Simulation summary

formula; space group; case; theory; remark; result; observed
Mg₅ZnO₆; No. 12; (100)-oriented surface, slab thickness = 19.0 Å; vdW-DF2; -; electron affinity 1.72 eV; -
ordered Sn₀.₁Si₀.₉; No. 8; -; PBE; -; "theoretical widest DOS gap near the Fermi level E_F 0.477 eV; theoretical energy of the lowest unoccupied state relative to the highest occupied state 0.477 eV"; -
ordered Sc₀.₅In₀.₅N; No. 31; -; HSEsol; -; "theoretical widest DOS gap near the Fermi level E_F 2.447 eV; theoretical energy of the lowest unoccupied state relative to the highest occupied state 2.447 eV"; -
TiPdPt₂Si₃Ge; No. 6; -; PBEsol; -; "average distance between Pt and its 10 nearest neighbours 2.695 Å; average distance between Pd and its 10 nearest neighbours 2.693 Å"; -
ScAlIn2O6; R3; -; PBE; doubtful: it includes the strain energy of another functional's geometry; mixing enthalpy with respect to R3 ScIn₃O₆ and R3 ScAl₃O₆ 24.34 meV per atom; -
Ta2W2GeSi7; Cm; neutral N interstitial, 36-atom cell, from the pure elements; PBEsol; -; formation enthalpy 1.66 eV; -
ordered AlAs₀.₅Sb₀.₅; No. 160; -; PBEsol; -; "lattice constant a 4.183 Å; c-axis lattice parameter 20.54 Å"; -
alpha-quartz silica; No. 154; -; PBEsol+D3; doubtful: it includes the strain energy of another functional's geometry; formation energy -2.80 eV atom⁻¹; formation enthalpy = -910.7 kJ/mol, or -3.146 eV/atom (alpha quartz, single crystal, 298.15 K)